When Al2Se5 (space group I4/m) (+1% biaxial strain in the (001) plane, other dimensions held) is calculated with TASK, the calculated bandgap energy is 2.23 eV. We ran WC on Li2GeI4 (space group C2/m) (on the lattice of Li2SnI4) and found that its calculated E_g^dir is 2.443 eV. We ran HSE06 on Pt2Al (space group Fm-3m) and found that its volume per atom is 16.0 Å³ per atom. When GaNaFr2Cl5F (space group I4mm) (+5.4% shear strain between [110] and [001]) is calculated with r2SCAN, the lowest zone-center optical phonon frequency (negative if imaginary) is 25.55 cm-1, the mean clamped-ion dielectric constant is 2.828 and the long-wavelength refractive index n_∞ averaged over polarisation directions is 1.682. When CuScCaTe3 (space group Cmcm) is calculated with r2SCAN, the hole effective mass (harmonic mean over directions) is 0.333 m_e. We ran HSE03+SOC on YFrO2 (space group P6_3/mmc) (remark: without LO-TO splitting) and found that its maximum zone-center phonon frequency (no LO-TO splitting) is 494 cm-1. When Pd2Au2Zn (space group I4/mmm) is calculated with HSE06, the density of states within about 0.2 eV of the Fermi energy is 0.203 states/eV per atom. We ran PET-OMAD-S (machine-learned potential) on Y2Sc3N5 (space group Immm) and found that its volume per atom is 12.4 Å³ per atom.